{"compound": "CaYPd5AsP", "space_group": "P4mm", "method": "r2SCAN meta-GGA", "volume [A^3/atom]": 17.3}
{"compound": "Ta8Hg", "space_group": "I4/mmm", "system": "uniaxial [110] strain of +0.8%", "method": "r2SCAN meta-GGA", "volume [A^3/atom]": 18.3}
{"compound": "Ga2BiSb", "space_group": "P-4m2", "system": "ordered P-4m2 structure with 17% unlike-atom pairs", "method": "GGA-PBEsol", "volume [A^3/atom]": 30.1}
{"compound": "ScAlPAs", "space_group": "I41md", "method": "PET-MAD-S 1.6 (machine-learned potential)", "volume [A^3/atom]": 18.7}
{"compound": "Mn3Al5", "space_group": "P4/mmm", "method": "DFT-LDA", "volume [A^3/atom]": 12.5}
{"compound": "C10H6Ga2F4N4", "space_group": "C2/m", "method": "PET-OMAD-S+D3(BJ) (machine-learned potential)", "remark": "doubtful: it relaxed to a cell whose proportions differ from the given one's by over 8%", "volume [A^3/atom]": 11.5}
{"compound": "Bi2LaAlO6", "space_group": "P4/mmm", "method": "GGA-PBEsol", "volume [A^3/atom]": 14.2}
{"compound": "BaLiPt", "space_group": "P4/nmm", "method": "GGA-PBEsol", "remark": "doubtful", "volume [A^3/atom]": 23.5}